First-principles data

crystal; case; method; remark; result
aqueous etching of the Hf–O linkage of the cluster Hf(OH)3-OZr(OH)3, a model of doped or mixed HfO2, by HF; microsolvated by 3 extra waters, 1 mol/L etchant, metal binds the entering ligand first; ωB97M-V/SMD//B3LYP-D4; "this method missed its lab check; includes the metal's uptake of water; the metal may hold too few waters; forms with a further bridge, which can be much lower, were left out"; ΔE(TS2, Hf–O cleavage) relative to separated reactants -153.8 kJ/mol
the reaction Si2H6* → SiH3SiH2* + H* on Si-terminated Mo3Si(110) precovered with 7.4 Br per nm²; 1.35 nm² cell; harmonic transition-state theory on optB88-vdW//rev-vdW-DF2; "the same calculation in rev-vdW-DF2 missed its lab check on clean surfaces' barriers; the layer rearranges into a higher form than its reference, and a lower one may exist; an adsorbed state may be short-lived"; log10(k_rev/s⁻¹) at 300 °C, per site at unit coverages 6.9
Si; platinum-aluminum pair (Pt_Si–Al_Si), lowest formation energy configuration for each q; HSE06; -; "ΔE_form at ε_vol = -1.5% (hydrostatic), q = +1, E_F at VBM 33 meV; ΔE_form at ε_vol = +1.5% (hydrostatic), q = +1, E_F at VBM -33 meV; E_f(ε) − E_f(0) for charge state q = +1 with E_F at the VBM, biaxial strain ε = -2% in the (001) plane, most favorable orientation 120 meV; E_f(ε) − E_f(0) for charge state q = +1 with E_F at the VBM, biaxial strain ε = +2% in the (001) plane, most favorable orientation 86 meV; change in defect formation energy at -1% strain under uniaxial stress along [110] for charge state +1, most favorable orientation, Fermi level at the VBM 75 meV; change in defect formation energy at +1% strain under uniaxial stress along [110] for charge state +1, most favorable orientation, Fermi level at the VBM 15 meV"
the gas-phase dissociative ionization e⁻ + Fe(cod) → Fe + cod⁺ + 2 e⁻; cod: 1,5-cyclooctadiene; PBE0-D3(BJ)//ωB97X-D3(BJ); not checked against measurements; thermodynamic threshold energy at 0 K 9.42 eV
Mg_Ta substitutional defect in amorphous Ta75Si25; unweighted average over sites; PBEsol on r2SCAN geometries; "not checked against measurements; a learned potential made the glass; sites were chosen for an easy hop of the host's atom"; binding energy to a neighboring Ta vacancy (positive = attractive) 0.37 eV
hydroxylated monoclinic HfO2(-111), with 2.3 terminal OH and 2.3 bridging OH per nm², then modified (OH replaced by F: 3.1 per nm²); recoil ejection of F from the surface, kick along the outward normal to the F atom, which has 2 F-Hf bonds to the surface and lies 1.11 Å below the highest atom, 1.31 nm² cell at 0 K, one trajectory after a recoil of 8.337 eV; r2SCAN molecular dynamics; the fragment may still share charge with the slab where its flight was stopped; perpendicular kinetic energy E_⊥ of F at 59.38 fs 1.77 eV
TiO2(110) (rutile, fluorinated, terminal F: 5.2 nm⁻², bridging F: 5.2 nm⁻²); etch step *TiF + HCl(g) → *TiF-Cl + H (on 1 O) (HCl splitting its H-Cl bond), periodic surface cell, 1.15 nm² in area; r2SCAN+rVV10; "sensitive to the slab's thickness; the surface is metastable, as it has a lower form"; "net Bader charge on the reacting Ti atom at the saddle point 2.34 e; net Bader charge on the reacting O atom at the saddle point -1.22 e; net Bader charge on the reacting Cl atom at the saddle point -0.45 e; net Bader charge on the reacting H atom at the saddle point 0.49 e"
bare, unpassivated (111) Cu2O; "surface O atom (bonded to 3 Cu, and to Hf of the adsorbate; 0.1 Å above the adsorbate-free surface's top heavy atom) beside intact adsorbed HfCp(NMe2)3, surface coverage 0.81 nm⁻²"; r2SCAN+rVV10; "another termination may be more stable; the surface is metastable, as it has a lower form; partly dissociated, with a bond stretched by over 18%"; "length of the shortest oxygen–copper bond 1.86 Å; largest bond length d(O–Cu) 1.90 Å; O–Hf(ads) bond length 2.09 Å"
SnF4(001) facet; reaction Sn* + 4 F* + 3 Htfac(g) → Sn vacancy + SnF(tfac)3(g) + 3 HF(g) (tfac = trifluoroacetylacetonate) at a top Sn atom (originally bonded to 6 F), periodic surface cell, 1.65 nm² in area; RPBE//r2SCAN+rVV10; r2SCAN+rVV10 missed its lab check on which materials etch; net reaction energy per atom removed 2.37 eV
extra N atom at an interstitial site near the SiO2/Si3N4 interface; 5.6 Å into the amorphous SiO2 from interface 1, bonded to 1 O + 1 Si at charge 0, bonded to 1 O + 2 Si at charge -1, Fermi level at the VBM of amorphous Si3N4, against N2 molecules; HSE06; "one site in one model; not checked against measurements"; "formation energy (q = 0) 3.94 eV; formation energy (q = -1) 6.56 eV"
P-4m2 Si3Ge with 3.8×10²⁰ N atoms/cm³ occupying 3.12% of the Ge positions; chemically ordered alloy, neutral supercell dopants, host r2SCAN lattice constants, m site symmetry, SOC neglected; r2SCAN; "not checked against measurements; another form is close in energy, and other methods may prefer it"; "shift of the valence band maximum on doping, referenced to the host atomic cores -0.020 eV; valence-band-edge spectral weight after doping 93 %; fraction of the valence band edge state on nitrogen 1.0 %; difference in valence band edge energy between spin channels (minority minus majority) -0.006 eV"
α-cristobalite SiO2(101) with a single-silanol density of 4.9 nm⁻²; "reaction Ga-O-H* + Ti(OMe)4 → Ga-O-Ti(OMe)3* + MeOH (next cycle's ligand exchange; following O-H* + GaMe3 → O-GaMe2* + CH4 and then O-GaMe2* + H2O → O-GaMe(OH)* + CH4 and then O-GaMe(OH)* + H2O → O-Ga(OH)2* + CH4; the grafted Ga is bonded to one O and one OH of the surface), simulation box cross-sectional area: 1.63 nm2"; rev-vdW-DF2//r2SCAN+rVV10; "r2SCAN+rVV10 missed its lab check on barriers; other bonds change too; the reference surface relaxed to a lower form; the starting fragment isn't quite the equation's"; "reaction barrier with respect to the adsorbed initial state 0.42 eV; overall ΔE‡ including the desorption step (greatest rise from any state to any that follows it) 1.32 eV"